Task: estimate the r²SCAN ΔSCF on r²SCAN+rVV10 geometries result for a surface Hf atom (bonded to 6 O, and to Cl of the adsorbate; 1.5 Å below the adsorbate-free surface's top heavy atom) beside reacted HCl (split into Cl (on Hf) and H (on O)) on hydroxylated monoclinic HfO2(-111), with 2.3 terminal OH and 2.3 bridging OH per nm² (coverage 0.76 per nm²) (remark: its lab check passed, but had no case like this; its calibration, in a metal, may not carry over; other products may be lower; less sure for a transition metal in a compound).
Answer: core-level Hf 4f7/2 binding energy (from the vacuum level of the adsorbate-free surface, calibrated to one measured line) 21.41 eV

Task: estimate the B3LYP-D4/C-PCM result for Ge–Si bond oxidation in Ge(SiH₃)F₂-SiH₃ (SiGe model cluster) by aqueous HO₂⁻ (3 more waters included explicitly, 1 mol dm⁻³ etchant, oxidation proceeds stepwise) (remark: this method missed its lab check; ωB97M-V's barriers for Ge and SiGe are far above those from measured etch rates).
Answer: Gibbs energy rise at 25 °C (between the two points that set ωB97M-V's barrier) 62.0 kJ/mol

Task: estimate the transition-state theory on r²SCAN+rVV10 result for the reaction N-H* + Mo(NtBu)2(NMe2)2 → N-Mo(NtBu)2(NMe2)* + HNMe2 (Mo(NtBu)2(NMe2)2 = bis(tert-butylimido)bis(dimethylamido)molybdenum) on AlN(0001) with 3/4 ML NH₂ and 1/4 ML NH₃ on the top-layer Al atoms (10 Pa gas pressure, 1.00 nm² cell) (remark: this method missed its lab check on sticking probabilities; a lower path may exist; the polar slab has an unscreened field).
Answer: log10 of the reaction probability per collision (250 °C) -13.1

Q: What does rev-vdW-DF2//r²SCAN+rVV10 give for B2H6 adsorbed on amorphous InGaZnO4 with 6.9 OH per nm² (coverage 0.86 per nm², intact) (remark: not checked against measurements; one small patch, and a learned potential made the glass; the surface is metastable, as it has a lower form; at best metastable, as a reacted form is lower in r2SCAN+rVV10)?
A: The adsorption energy (negative if bound) is -0.39 eV.

Q: What does r²SCAN on HSE06 geometries give for Zn on Si's site in diamond cubic Si (space group Fd-3m) (charge 0, spin 1, about C3v symmetry, nucleus: Si with 4 Si at 2.33 to 2.36 Å, 3.95 Å from the atom with the most spin, mean of 3 alike) (remark: the ground state is unsure; sensitive to the k-mesh; the isotropic part lacks core polarization)?
A: The isotropic ²⁹Si hyperfine coupling a is 1.81 MHz and the axial ²⁹Si hyperfine coupling b (A∥ = a + 2b) is -0.70 MHz.

Task: estimate the optB88-vdW//rev-vdW-DF2 result for AlH(CH₃)Cl adsorbed on the Al/Ni-terminated NiAl(110) surface (remark: the same calculation in rev-vdW-DF2 missed its lab check on binding energies).
Answer: harmonic free energy of adsorption at 10 Pa (200 °C) -0.55 eV, harmonic free energy of adsorption at 10 Pa (300 °C) -0.29 eV and harmonic free energy of adsorption at 10 Pa (400 °C) -0.03 eV

Task: estimate the r²SCAN+rVV10 result for one Cl2 molecule in low-density amorphous SiO₂ (lowest-energy solute site in one amorphous cell, centred 3.13 Å from the nearest atom of the solute-free host, minimum solute–host separation r(Cl–O) = 3.14 Å) (remark: not checked against measurements; the glass is a bond-switching model).
Answer: solution energy (from the free gas, negative if bound) -0.54 eV and zero-point correction to the solution energy 0.02 eV

Task: estimate the transition-state theory on ωB97M(2)//PBE0-D3(BJ) result for the gas-phase reaction CoCp(CO)2 + H2O → Co(OH)(CO)2 + CpH (remark: not checked against measurements; the saddle lies below the separated products; far from the other functionals; a ground state's spin is unsure; the products need a change of spin; the barrier from the reactants' complex may be much higher).
Answer: log10 of the rate per molecule in s⁻¹ under 100 Pa of the co-reactant (200 °C) -27.1, log10 of the rate per molecule in s⁻¹ under 100 Pa of the co-reactant (300 °C) -20.6 and log10 of the rate per molecule in s⁻¹ under 100 Pa of the co-reactant (400 °C) -16.1